DFT results

r2SCAN run on Li₃Np₂TiS₆ (C2/m, no. 12) finished: average volume per atom = 20.0 Å^3/atom
r2SCAN run on YNb2Fe2 (I4/mmm) finished: 4d-projected electron count per Y site in the occupied bands = 2.0, Y 4d-band center vs. EF (occupied states) = -1.91 eV, 4d-projected electron count per Nb site in the occupied bands = 4.4, Nb 4d-band center vs. EF (occupied states) = -1.99 eV, 3d-projected electron count per Fe site in the occupied bands = 6.8, Fe 3d-band center vs. EF (occupied states) = -1.97 eV
r2SCAN run on Mg₈RhGa₂ (C2/m, no. 12) finished: ρλ along the worst axis = 18.3 ×10⁻¹⁶ Ω m²
r2SCAN run on orthorhombic CuSe finished: Bader partial charge averaged over Cu sites = 0.43 e, Bader partial charge averaged over Se sites = -0.43 e
r2SCAN run on Ba₂RhO₄ (I4/mmm, no. 139) (remark: metallic, and in good metals electrons carry most of the heat) finished: B/G = 2.38, longitudinal wave velocity = 5.21 km/s, transverse elastic wave velocity vt = 2.70 km/s, Debye-averaged speed of sound = 3.02 km/s, Debye temperature (ΘD) = 363 K, minimum lattice contribution to the thermal conductivity = 0.96 W/(m K)
r2SCAN run on La₅NiSn₂ (Pbam, no. 55) finished: ε″ (interband, 0.5 eV) = 46, ε″ (interband, 0.75 eV) = 45, ε″ (interband, 1 eV) = 30, ε″ (interband, 1.25 eV) = 26, ε″ (interband, 1.5 eV) = 23, ε″ (interband, 2 eV) = 17
r2SCAN run on Mg₆Sb₂PN (Fm3̄m, no. 225) finished: Bader partial charge averaged over Mg sites = 1.64 e, Bader partial charge averaged over Sb sites = -2.32 e, Bader partial charge averaged over P sites = -2.53 e, Bader partial charge averaged over N sites = -2.67 e
r2SCAN with spin–orbit coupling run on NaLiPo (P4/nmm, no. 129) finished: valence-band spin-splitting energy = 0.00 meV, valence-band spin-splitting coefficient α = 0.00 eV Å, conduction-band spin splitting = 0.00 meV, conduction band spin splitting parameter αc = 0.00 eV Å
r2SCAN run on TlSrF₅ (C2/c, no. 15) finished: distance to the convex hull = 79 meV per atom, E_coh = 4.11 eV/atom, density = 4.84 g/cc, ΔHf (incl. SOC) = -2.906 eV/atom
r2SCAN+rVV10 run on CsLiNd2S4 (Cmcm) finished: electron density-of-states effective mass = 0.72 m0, CB effective density of states at 300 K = 1.5e+19 per cm³, energy offset of the second conduction band from the first = 0.03 eV, mh* = 1.7 m0, hole DOS effective mass = 3.3 m0, 300 K effective density of valence-band states NV = 1.5e+20 per cm³
r2SCAN run on CaGaGe (Imm2, no. 44) finished: intraband plasma frequency = 3.03 eV, root-mean-square Fermi velocity = 5.56 ×10⁵ m/s, λ × ρ0 = 32.2 ×10⁻¹⁶ Ω m², lowest plasma frequency ωp = 2.17 eV, maximum plasma energy ħω_p = 3.56 eV, resistivity–mean free path product along the best axis = 25.0 ×10⁻¹⁶ Ω m²
r2SCAN run on WRuPd (Cmcm, no. 63) finished: average volume per atom = 14.7 Å^3/atom
r2SCAN run on Mg₂Ir₅PtB₂ (P4/mbm, no. 127) finished: 5d-projected electron count per Ir site in the occupied bands = 8.1, Ir 5d-band center vs. EF (occupied states) = -3.35 eV, 5d-projected electron count per Pt site in the occupied bands = 8.8, Pt 5d-band center vs. EF (occupied states) = -3.79 eV, 2p-projected electron count per B site in the occupied bands = 2.6, B 2p-band center vs. EF (occupied states) = -5.47 eV
r2SCAN run on Sc₄Rh₂CuGa (R3̄m, no. 166) finished: formation energy from the elements = -0.74 eV/atom
r2SCAN+U run on CoMn₂SiO₄ (Cm, no. 8) finished: electron density-of-states effective mass = 0.87 m0, CB effective density of states at 300 K = 2e+19 per cm³, energy distance to the next-lowest conduction band with the same spin orientation = 1.16 eV, mh* = 3.4 m0, hole DOS effective mass = 7.8 m0, 300 K effective density of valence-band states NV = 5.5e+20 per cm³
r2SCAN+rVV10 shifted to the HSE06 gap run on Fr3BrF2 (Immm) finished: photon energy hν at the 1 per micron onset of direct absorption = 5.29 eV, theoretical onset–gap separation (E_onset − E_gap) = 0.12 eV, photon energy hν at the 10 per micron onset of direct absorption = 6.59 eV, optical absorption coefficient for vertical transitions at a wavelength of 589 nm = 0.00 per μm, limiting efficiency of a 0.5-micrometre-thick solar cell based on the direct absorption spectrum = 0.0 %
r2SCAN+rVV10 run on TlReCl₆ (R3̄, no. 148) finished: ρλ along the worst axis = 72.6 ×10⁻¹⁶ Ω m², transport spin polarisation = 100 %
r2SCAN run on KSnO₂ (P1̄, no. 2) finished: effective mass of electrons = 0.70 m0
r2SCAN run on Y₂Cr₂Si₂C (C2/m, no. 12) finished: elastic modulus c44 = 105 GPa, elastic modulus c55 = 81.2 GPa, elastic modulus c66 = 79.6 GPa, elastic modulus c15 = 20.5 GPa, elastic modulus c25 = -0.4 GPa, elastic modulus c35 = -9.4 GPa
r2SCAN run on Y₂TaRuSi₂ (P4̄m2, no. 115) finished: ρλ along the worst axis = 50.4 ×10⁻¹⁶ Ω m²
r2SCAN+U+rVV10 run on KCaVCl₆ (P3̄1c, no. 163) finished: EFG tensor eigenvalue Vzz for K = -0.52 ×10²¹ V/m², K-site field-gradient asymmetry parameter = 0.00, K NQCC (absolute value) = 0.763 MHz, highest K NQR frequency = 0.382 MHz, EFG tensor eigenvalue Vzz for Ca = 1.29 ×10²¹ V/m², Ca-site field-gradient asymmetry parameter = 0.00
r2SCAN run on PrNi₂In (Pmma, no. 51) finished: elastic modulus c44 = 43.2 GPa, elastic modulus c55 = 9.7 GPa, elastic modulus c66 = 72.7 GPa
r2SCAN run on SrCaInAl (F4̄3m, no. 216) finished: L* = 80, CIELAB red-green coordinate a* = 4, CIE b* = -5, C*ab = 6
r2SCAN run on La₇Sb (Fm3̄m, no. 225) finished: EFG tensor eigenvalue Vzz for Sb = 0.00 ×10²¹ V/m²